Computed values

1. SiH4 adsorbed on Si-terminated tetragonal MoSi2(112) precovered with 9.7 F per nm², 1.24 nm² cell: rev-vdW-DF2 (remark: the surface itself rearranges; may include a further rebuilding of the surface) longest Si-H bond length within the adsorbate 1.51 Å
2. adsorbed Si2H6 on Si-terminated NbSi2(10-12) carrying 6.5 pre-adsorbed Br per nm², lateral cell area: 1.53 nm²: rev-vdW-DF2 (remark: the surface itself rearranges; an adsorbed state may be short-lived) longest Si-H bond length within the adsorbate 1.50 Å, Si-Si bond length within the adsorbate 2.35 Å
3. Si2H6* on hfac-precovered Ir(211) (1.6 hfac/nm²), 1.82 nm² cell, hfac: hexafluoroacetylacetonate: rev-vdW-DF2 (remark: it may split as it lands) longest Si-H bond length within the adsorbate 1.50 Å, Si-Si bond length within the adsorbate 2.35 Å